First-principles data

Crystal  Symmetry  Functional  Result
Zr3Pd4Bi2Sb2  I-42m  HSE06  calculated E_g^dir 1.32 eV; calculated SOC-corrected band gap 0.77 eV; calculated minimum direct band gap with spin-orbit coupling 1.14 eV
Ca3RhZn8  No. 160  r2SCAN  Im ε_inter at ħω = 0.5 eV 85; Im ε_inter at ħω = 0.75 eV 73; Im ε_inter at ħω = 1 eV 52; Im ε_inter at ħω = 1.25 eV 40; Im ε_inter at ħω = 1.5 eV 26; Im ε_inter at ħω = 2 eV 19
BaLaNi2As2  No. 164  r2SCAN  volume per atom 22.2 Å3/atom
KCaZnBr5  No. 15  r²SCAN+rVV10  effective mass of electrons 0.42 mₑ
SrRhRuO6  P312  r2SCAN  average spin moment per Rh atom including induced moments 0.96 μB; average spin moment per Ru atom including induced moments 1.93 μB
HfVCo  No. 38  r2SCAN  hafnium 5d density of states at the Fermi energy per eV per hafnium atom 0.49; vanadium 3d density of states at the Fermi energy per eV per vanadium atom 0.81; cobalt 3d density of states at the Fermi energy per eV per cobalt atom 0.60
Sc2Te3  R-3m  r²SCAN+rVV10 shifted to the HSE06 gap  long-wavelength refractive index 3.17; clamped-ion dielectric permittivity ε(∞) 10.0; index of refraction at 589 nm 4.18; static electronic birefringence 0.257; Δn at 589 nm 0.548; lowest photon energy with direct absorption coefficient α_dir ≥ 1 μm⁻¹ 1.91 eV
ZrMn4Al8  I4/mmm  r2SCAN  single-crystal elastic constant C11 255 GPa; single-crystal elastic constant C12 39.7 GPa; single-crystal elastic constant C13 49.8 GPa; single-crystal elastic constant C33 211 GPa; single-crystal elastic constant C44 78.7 GPa; single-crystal elastic constant C66 62.9 GPa
C12H10MnN2O6  No. 15  r²SCAN+rVV10  ⟨V_Bader⟩(N) 13.0 Å³; ⟨V_Bader⟩(H) 4.3 Å³; ⟨V_Bader⟩(Mn) 10.2 Å³; ⟨V_Bader⟩(C) 8.6 Å³; ⟨V_Bader⟩(O) 16.6 Å³
Pr4O4S3  No. 38  r2SCAN  ΔE(VB1–VB2) 0.26 eV
C4H10ClNO  P-1  r²SCAN+rVV10  N NQCC (absolute value) 1.29 MHz; highest-frequency N NQR line 1.10 MHz; EFG V_zz (Cl) -2.45 ×10²¹ V/m²; quadrupole asymmetry parameter for chlorine 0.70; Cl NQCC (absolute value) 4.84 MHz; highest-frequency Cl NQR line 2.61 MHz
La2CuFeO6  No. 12  r²SCAN+U shifted to the HSE06 gap  long-wavelength refractive index 2.82; clamped-ion dielectric permittivity ε(∞) 7.97; index of refraction at 589 nm 4.28; static electronic birefringence 0.099; Δn at 589 nm 0.820; lowest photon energy with direct absorption coefficient α_dir ≥ 1 μm⁻¹ 1.90 eV